At the DFT (r2SCAN) level, Ba₃Hf₄Ta₄O₂₁ (Cmcm, No. 63) shows a density ρ of 7.97 g cm⁻³ and a cohesive energy (E_coh) of 7.31 eV per atom. According to r²SCAN+rVV10, (SF₃)(BF₄) (trifluorosulfonium tetrafluoroborate) (P23, No. 195) has a density ρ of 2.23 g cm⁻³, a signed distance to the hull of all other phases (positive above) of 19 meV per atom and a cohesive energy (E_coh) of 4.10 eV per atom. At the DFT (r2SCAN) level, TcGe (Pnma, No. 62) shows a density ρ of 9.35 g cm⁻³, a cohesive energy (E_coh) of 5.16 eV per atom and a DOS(EF) of 0.53 per eV per atom. According to DFT (r2SCAN), BeTaN₂ (P6₃mc, No. 186) has a density ρ of 9.53 g cm⁻³, a signed distance to the hull of all other phases (positive above) of 165 meV per atom, a cohesive energy (E_coh) of 6.44 eV per atom and a DOS(EF) of 0.44 per eV per atom. At the DFT (r2SCAN) level, La2Al3O6N (P-421m) shows a density ρ of 4.75 g cm⁻³ and a cohesive energy (E_coh) of 6.58 eV per atom. According to DFT (r2SCAN), LiBe₂AlS₄ (Pna2₁, No. 33) has a density ρ of 2.22 g cm⁻³, a signed distance to the hull of all other phases (positive above) of 39 meV per atom and a cohesive energy (E_coh) of 4.38 eV per atom. According to DFT (r2SCAN), WPd₂ (Immm, No. 71) has a density ρ of 14.81 g cm⁻³, a cohesive energy (E_coh) of 5.43 eV per atom and a DOS(EF) of 0.55 per eV per atom. According to DFT (r2SCAN), Si₁₁As₆H₆F₄ (P3, No. 143) has a density ρ of 2.66 g cm⁻³, a signed distance to the hull of all other phases (positive above) of 49 meV per atom and a cohesive energy (E_coh) of 3.82 eV per atom. At the DFT (r2SCAN) level, ScIr₃B (Pm3̄m, No. 221) shows a density ρ of 15.05 g cm⁻³, a cohesive energy (E_coh) of 7.02 eV per atom and a DOS(EF) of 0.417 per eV per atom. At the rev-vdW-DF2 level, Ti₃Nb₃W₂O₁₆ (P1̄, No. 2) shows a density ρ of 6.42 g cm⁻³ and a DOS(EF) of 0.60 per eV per atom. According to r²SCAN+rVV10, HgTe₃ (C2, No. 5) has a density ρ of 7.49 g cm⁻³, a signed distance to the hull of all other phases (positive above) of 15 meV per atom and a cohesive energy (E_coh) of 2.10 eV per atom. According to DFT (r2SCAN), TaNiIr (Pnma, No. 62) has a density ρ of 16.71 g cm⁻³, a signed distance to the hull of all other phases (positive above) of 34 meV per atom, a cohesive energy (E_coh) of 7.09 eV per atom and a DOS(EF) of 0.52 per eV per atom. At the DFT (r2SCAN) level, Sc₂TeO₆ (scandium tellurate) (P4₂/mnm, No. 136) shows a density ρ of 4.90 g cm⁻³, a signed distance to the hull of all other phases (positive above) of 11 meV per atom and a cohesive energy (E_coh) of 5.73 eV per atom. At the DFT (r2SCAN) level, BaCaN4 (C2/m) shows a density ρ of 4.13 g cm⁻³, a signed distance to the hull of all other phases (positive above) of 32 meV per atom, a cohesive energy (E_coh) of 4.51 eV per atom and a DOS(EF) of 0.06 per eV per atom. At the DFT (r2SCAN) level, SrAl₂As₂ (P6₃/mmc, No. 194) shows a density ρ of 3.91 g cm⁻³, a signed distance to the hull of all other phases (positive above) of 48 meV per atom and a cohesive energy (E_coh) of 3.76 eV per atom. According to DFT (r2SCAN), ZnAlON (Pca2₁, No. 29) has a density ρ of 4.61 g cm⁻³, a signed distance to the hull of all other phases (positive above) of 9 meV per atom and a cohesive energy (E_coh) of 4.86 eV per atom. At the r²SCAN+rVV10 level, BiInSe2 (P4/mmm) shows a density ρ of 7.44 g cm⁻³, a signed distance to the hull of all other phases (positive above) of 146 meV per atom, a cohesive energy (E_coh) of 3.02 eV per atom and a DOS(EF) of 0.33 per eV per atom. At the r²SCAN+rVV10 level, CdGa2SiAs4 (I-42m) shows a density ρ of 5.21 g cm⁻³, a signed distance to the hull of all other phases (positive above) of 11 meV per atom and a cohesive energy (E_coh) of 3.36 eV per atom. According to r²SCAN+rVV10, Sr₂CaSnSe₂S₂ (Cm, No. 8) has a density ρ of 4.24 g cm⁻³ and a cohesive energy (E_coh) of 4.56 eV per atom. At the DFT (PBEsol) level, ScZrN₂ (P6₃/mmc, No. 194) shows a density ρ of 5.95 g cm⁻³, a signed distance to the hull of all other phases (positive above) of 26 meV per atom and a DOS(EF) of 0.20 per eV per atom. At the DFT (r2SCAN) level, Sc₆O₅N (C2/m, No. 12) shows a density ρ of 4.54 g cm⁻³, a signed distance to the hull of all other phases (positive above) of 46 meV per atom and a DOS(EF) of 0.33 per eV per atom. According to DFT (r2SCAN), L12 PtCu₃ has a density ρ of 12.81 g cm⁻³, a signed distance to the hull of all other phases (positive above) of -21 meV per atom, a cohesive energy (E_coh) of 4.50 eV per atom and a DOS(EF) of 0.39 per eV per atom. At the DFT (r2SCAN) level, Zn₆Mn₅Ge₂SiN₁₄ (P1, No. 1) shows a density ρ of 5.50 g cm⁻³, a signed distance to the hull of all other phases (positive above) of 91 meV per atom, a cohesive energy (E_coh) of 4.09 eV per atom and a DOS(EF) of 0.23 per eV per atom. According to DFT (r2SCAN), Pt₂TiO₆ (P3̄1m, No. 162) has a density ρ of 9.35 g cm⁻³, a signed distance to the hull of all other phases (positive above) of 93 meV per atom and a cohesive energy (E_coh) of 5.11 eV per atom. At the DFT (PBEsol) level, Mg₅Al₁₆O₃ (I4/mmm, No. 139) shows a density ρ of 2.74 g cm⁻³, a signed distance to the hull of all other phases (positive above) of 64 meV per atom and a DOS(EF) of 0.32 per eV per atom. According to DFT (r2SCAN), PbSnSbO6 (P312) has a density ρ of 7.37 g cm⁻³, a signed distance to the hull of all other phases (positive above) of 79 meV per atom, a cohesive energy (E_coh) of 4.33 eV per atom and a DOS(EF) of 0.25 per eV per atom. At the DFT (r2SCAN) level, ordered SrLaHg₀.₅Zn₀.₅Tl (P4̄m2, No. 115) shows a density ρ of 7.60 g cm⁻³, a signed distance to the hull of all other phases (positive above) of 24 meV per atom, a cohesive energy (E_coh) of 2.68 eV per atom and a DOS(EF) of 0.37 per eV per atom. According to DFT (r2SCAN), Mo2IrB2 (Pnnm) has a density ρ of 12.04 g cm⁻³, a signed distance to the hull of all other phases (positive above) of 43 meV per atom, a cohesive energy (E_coh) of 6.58 eV per atom and a DOS(EF) of 0.47 per eV per atom. According to DFT (PBEsol), TaNi₂B₂ (I4/mmm, No. 139) has a density ρ of 11.18 g cm⁻³, a signed distance to the hull of all other phases (positive above) of 20 meV per atom and a DOS(EF) of 0.51 per eV per atom. In experiments on CaVO3 (Pnma), the density is 4.291 g/cm³ (perovskite type, X-ray cell volume). At the DFT (r2SCAN) level, orthorhombic CaVO₃ (Pnma, No. 62) shows a density ρ of 4.33 g cm⁻³, a signed distance to the hull of all other phases (positive above) of -15 meV per atom, a cohesive energy (E_coh) of 6.08 eV per atom and a DOS(EF) of 0.31 per eV per atom. In experiments on AlAs (F-43m), the density is 3.7 g/cm³ (zincblende, 298 K) and the cohesive energy is 178 kcal/mol, or 3.86 eV per atom (four-coordinate structure). At the DFT (r2SCAN) level, zinc-blende AlAs (F-43m) shows a density ρ of 3.70 g cm⁻³, a signed distance to the hull of all other phases (positive above) of -626 meV per atom and a cohesive energy (E_coh) of 3.86 eV per atom. At the r²SCAN+U level, PbBiNiNbO6 (R3) shows a density ρ of 8.51 g cm⁻³.